When TiPt2Se6 (P-3m1) (at 4 GPa) is calculated with r2SCAN+D3(BJ), the lowest Γ-point phonon frequency excluding acoustic modes (imaginary reported as negative) is 37.92 cm-1.
When In₃NPSb (P3m1) is calculated with DFT (PBEsol), the lowest Γ-point phonon frequency excluding acoustic modes (imaginary reported as negative) is 29.88 cm-1, the ρ_ph(300 K) in the ab plane is 76.97 micro-ohm cm and the electronic mean free path ℓ at 300 K is 6.523 nm.
We ran PET-OMat-S (machine-learned potential) on ZrSiSb₂ (Amm2) and found that its lowest Γ-point phonon frequency excluding acoustic modes (imaginary reported as negative) is -88.71 cm-1.
When In₄GaP₃Sb₂ (R3m) (+1.6% (11-20) biaxial strain) is calculated with PET-OMAD-S (machine-learned potential), the lowest Γ-point phonon frequency excluding acoustic modes (imaginary reported as negative) is 19.27 cm-1.
We ran DFT (PBEsol) on Ta₃TiW₂C₃ (P3m1) and found that its lowest Γ-point phonon frequency excluding acoustic modes (imaginary reported as negative) is 21.98 cm-1.
When HfCu₃S₄ (P-43m) (fixed HfAg₃S₄ cell) is calculated with vdW-DF2, the lowest Γ-point phonon frequency excluding acoustic modes (imaginary reported as negative) is -72.82 cm-1.
When Au₃Ag₂ (C2/m) (at 8 GPa) is calculated with DFT (PBEsol), the lowest Γ-point phonon frequency excluding acoustic modes (imaginary reported as negative) is 73.02 cm-1.
We ran r2SCAN meta-GGA on RhAsSe (P2₁3) (+1.5% (111) biaxial strain) and found that its lowest Γ-point phonon frequency excluding acoustic modes (imaginary reported as negative) is 125.7 cm-1, its average high-frequency dielectric constant is 19.23 and its polarization-averaged long-wavelength refractive index is 4.385.
We ran PET-OMat-S (machine-learned potential) on TiPtPdZn (I-4m2) and found that its lowest Γ-point phonon frequency excluding acoustic modes (imaginary reported as negative) is 104.2 cm-1.
We ran DFT (PBEsol) on Co₂SbAsSe₂ (P2₁) and found that its lowest Γ-point phonon frequency excluding acoustic modes (imaginary reported as negative) is 109.4 cm-1.
When LiO2Cl (Cmcm) is calculated with r2SCAN+D3(BJ), the lowest Γ-point phonon frequency excluding acoustic modes (imaginary reported as negative) is 50.66 cm-1.
We ran DFT (PBEsol) on ordered Mg₀.₇₅Cd₀.₂₅Te (P-43m) ([111] axis strained uniaxially by -1.5%) and found that its lowest Γ-point phonon frequency excluding acoustic modes (imaginary reported as negative) is 38.80 cm-1, its average lattice thermal conductivity at 300 K is 5.138 W m⁻¹ K⁻¹, its in-plane (⊥ c) lattice thermal conductivity at 300 K is 5.199 W m⁻¹ K⁻¹, its c-axis κ_lat at 300 K is 5.017 W m⁻¹ K⁻¹ and its isotopically pure lattice thermal conductivity κ_pure at 300 K, averaged over x, y and z is 5.233 W m⁻¹ K⁻¹.
When MgAu2Sn (Fm-3m) is calculated with HSE06 hybrid DFT, the lowest Γ-point phonon frequency excluding acoustic modes (imaginary reported as negative) is 57.16 cm-1.
We ran DFT-LDA on ordered Ti₀.₅Hf₀.₅O₂ (I4₁/a) and found that its lowest Γ-point phonon frequency excluding acoustic modes (imaginary reported as negative) is 112.8 cm-1.
When TaW₂ReP₄ (C2) is calculated with DFT (PBEsol), the lowest Γ-point phonon frequency excluding acoustic modes (imaginary reported as negative) is 110.4 cm-1, the λ_ep is 0.371 and the electronic mean free path ℓ at 300 K is 6.867 nm.
When RbBrF₂ (P6₃/mmc) is calculated with SevenNet-0 (machine-learned potential), the lowest Γ-point phonon frequency excluding acoustic modes (imaginary reported as negative) is 16.97 cm-1.